DFT results

SevenNet-0 (machine-learned potential) gives GeN4Si2 [R3m, #160] (+3.6% biaxial strain parallel to (11-20), zero out-of-plane strain) a strain energy E_s of 47.05 meV atom⁻¹ and a mean in-plane normal stress in the tension-positive convention of 20.59 GPa.